Computed values

compound, space group, theory, surface energy of the lowest termination of the easiest face [J/m²], work function of the lowest termination of the easiest face [eV]
Y3C, "Immm, No. 71", r2SCAN meta-GGA, 0.86, 2.93
Hf4N, "Pm-3m, No. 221", r2SCAN meta-GGA, 1.71, 3.51